With r2SCAN, we obtain for BeO (P6_3mc, no. 186) (wurtzite structure, in shear on (10-10) along [-12-10], other stresses relaxed) a min. Be-O distance at max. stress (neighbors defined at zero strain) of 1.59 Å and a largest separation of initially neighbouring beryllium and oxygen atoms at the highest stress reached of 1.77 Å.